First-principles data

MgCd₂Hg₂S₅ (#119) by DFT-PBEsol -> elastic Debye temperature θD 202.4 K
CoRu₃Cu₃ (#44) by PET-OMat-S (machine-learned potential) -> elastic Debye temperature θD 394.5 K
TiTaSe₄ (#12) by PET-OMAD-S (machine-learned potential) -> elastic Debye temperature θD 242.8 K
ordered Mg₀.₅Cd₀.₅S (#115) by DFT-PBEsol -> elastic Debye temperature θD 262.5 K
La₃Ir₃Ga₂ (#63) by DFT-PBEsol -> elastic Debye temperature θD 182.9 K
Pd₃In (#59) by DFT-PBEsol -> elastic Debye temperature θD 269.0 K
YSc₂Hf₃C₆ (#12) by PET-OMAD-S (machine-learned potential) -> elastic Debye temperature θD 520.1 K
Sc₅ZrN₆ (#12) by DFT-PBEsol -> elastic Debye temperature θD 866.5 K
CoNiB2 (C2/m) by DFT-r2SCAN -> elastic Debye temperature θD 735.4 K
ordered MgSe₀.₂₅Te₀.₇₅ (#38) by DFT-r2SCAN -> elastic Debye temperature θD 211.8 K
Cd₃Zn₂Se₃S₂ (#8) by PET-OMat-S (machine-learned potential) -> elastic Debye temperature θD 229.0 K
Ge2SnN4 (R3m) by SevenNet-0 (machine-learned potential) -> elastic Debye temperature θD 530.4 K